* ZrNi4In (F-43m): SevenNet-l3i5 (machine-learned potential) ΔH_f -0.4 eV/atom
* InGaS2 (P63mc): PBE+D3(BJ) (remark: without LO-TO splitting) highest-frequency Γ mode without LO–TO splitting 323 1/cm
* Lu2CoRu5B4 (Cmmm): AM05 mean atomic volume 12 Å³/atom
* Hf2SnO6 (P-3m1): DFT (r2SCAN) ΔH_f -3.1 eV/atom
* ScHfIr4 (F-43m): DFT (PBEsol) ΔH_f -0.7 eV/atom
* Nb2W2S7Se (Pm): PBE+D3(BJ) a-axis length 5.624 Å, b-axis lattice constant 3.242 Å, c-axis lattice parameter 12.04 Å, density ρ 6.481 g/cm^3, mean nearest-neighbour distance 2.430 Å, angle between the a and c axes of the conventional cell 90.32 deg
* BaPbFeBiO6 (F-43m), no spin: DFT (PBEsol) ΔE relative to the FM-initialized calculation 1110 meV per Fe atom
* hexagonal Ni2In (P63/mmc): DFT-LDA (remark: doubtful) D(E) averaged from about 0.2 eV below to about 0.2 eV above E_F 0.668 states/eV per atom